First-principles data

| Formula | Space group | System | Method | Remark | ΔHf [eV/atom] | lab value |
|---|---|---|---|---|---|---|
| Ru2Pd8Ga | C2/m, no. 12 | - | BEEF-vdW | doubtful: it includes the strain energy of another functional's geometry | -0.02 | - |
| Ir3WO8 | Immm, no. 71 | - | GGA-PBEsol | - | -1.16 | - |
| Pt2Ni2GeSi | P4mm, no. 99 | - | r2SCAN-L | - | -0.45 | - |
| Cd5SSeTe3 | R3m, no. 160 | R3m order with 7% unlike pairs | r2SCAN meta-GGA | - | -0.61 | - |
| Zr3CrSe8 | P-3m1 | - | TM | doubtful: it includes the strain energy of another functional's geometry | -1.14 | - |
| Ti3NO2 | P-3m1 | - | MACE-MPA-0 (machine-learned potential) | - | -2.31 | - |
| Pd12AuSn3 | P4/mmm | - | r2SCAN meta-GGA | doubtful: it includes the strain energy of another functional's geometry | -0.37 | - |
| SrCa5Se6 | C2/m, no. 12 | - | HSE06 hybrid DFT | - | -2.21 | - |
| In5N2As2Sb | R3m, no. 160 | - | r2SCAN+D3(BJ) | doubtful: it includes the strain energy of another functional's geometry | 0.03 | - |
| Ba2TiO2S2 | P21/m, no. 11 | - | GGA-PBEsol | - | -2.54 | - |
| CaCu5-type lanthanum pentanickel | - | - | SevenNet-0 (machine-learned potential) | - | -0.30 | formation enthalpy -158.9 kJ/mol (298 K) |
| Ba4Si3O10 | I4/mmm | - | r2SCAN meta-GGA | - | -2.84 | - |
| Ba3Sr2CaO6 | C2, no. 5 | - | MACE-MPA-0+D3(BJ) (machine-learned potential) | - | -2.84 | - |
| HfWZr2C4 | R-3m, no. 166 | - | N12 | - | -0.68 | - |
| Pd2P | Cmc21, no. 36 | - | MACE-MPA-0 (machine-learned potential) | - | -0.42 | - |
| CaAg6Sb2 | P4/mmm, no. 123 | - | WC | - | -0.17 | - |